Computed values

Crystal; Space group; Case; Method; Result
AsGa2Sb; P3m1; -; SG4; calculated gap between filled and empty levels 0.000 eV
B6HfV2(10-10) surface; P6/mmm; thickness t = 18.2 Å; GGA-PBEsol; surface energy 3.71 J/m2
PbS6Ta3; P63/mcm; neutral lead antisite on the sulfur site, periodic cell with 40 atoms; HSE12s; density of states within about 0.4 eV of the Fermi level 0.256 states/eV per atom
Ag6AlCu5; Amm2; neutral silver-site vacancy (next to 8 Ag, 2 Al and 2 Cu), 36-atom supercell, elemental reference states; PET-MAD-S 1.6 (machine-learned potential); formation energy 0.57 eV